Computed values

Formula & Symmetry & Case & Functional & Remark & Result \\
\hline
LuOs₂Ge₂ & I4/mmm & - & MACE-MPA-0 (machine-learned potential) & - & mean atomic volume 17.7 A^3/atom \\
Ti₂S & P6₃/mmc & cell parameters taken from Ti₂Se & mBEEF & - & DOS near E_F (about ±0.2 eV) 0.842 states/eV per atom \\
MgScGa₆ & P4/mmm & - & PET-OMat-S (machine-learned potential) & without LO-TO splitting & highest-frequency Γ mode without LO–TO splitting 214 1/cm \\
CrRu₂ & C2/m & - & DFT-r2SCAN & - & DOS near E_F (about ±0.2 eV) 0.975 states/eV per atom \\
TiWO₅ & Amm2 & (010)-plane biaxial strain: -3%, cell clamped out of plane & DFT-r2SCAN & doubtful & E_strained − E_unstrained 43.81 meV/atom \\
Ta₅Cr₄ & I4/mmm & (110)-plane biaxial strain: -3%, cell clamped out of plane & LAK & - & DOS near E_F (about ±0.2 eV) 0.726 states/eV per atom \\
Cd₄Zn₂S₃Te₃ & Cm & +1% (001) biaxial strain & DFT-r2SCAN & - & computed smallest valence-to-conduction band gap at the same k-point 0.573 eV \\
C₂₄H₁₈N₆ & P1̄ & +1.2% (010) biaxial strain & HSE06+D3 & - & computed E_g 0.59 eV \\